formula	space group	functional	valence-band spin-splitting energy [meV]	valence-band spin-splitting strength α$_v$ [eV Å]	conduction band spin-splitting energy [meV]	conduction-band spin-splitting coefficient α [eV Å]
Pt$_3$TeO$_8$	P6$_3$mc	r²SCAN + SOC	11	0.12	41	0.24
K2WO2F4	C2/m	r²SCAN + SOC	0.00	0.00	0.00	0.00